DFT results

Crystal & Theory & Remark & Bond dissociation energy at 0 K [eV] \\
\hline
the gas-phase dissociation VOBr → VO + Br & r²SCAN-D4//ωB97X-D3(BJ) & not checked against measurements & 3.68 \\
gas-phase dissociation Ge(allyl)2 → Ge(allyl) + allyl & B2GP-PLYP-D3(BJ)//ωB97X-D3(BJ) & not checked against measurements & 2.07 \\
gas-phase dissociation GaMe2(SiH3) → GaMe2 + SiH3 & B2GP-PLYP-D3(BJ)//ωB97X-D3(BJ) & not checked against measurements & 2.94 \\
gas-phase dissociation AlMe → Al + CH3 & CCSD(T)//ωB97X-D3(BJ) & not checked against measurements & 3.04 \\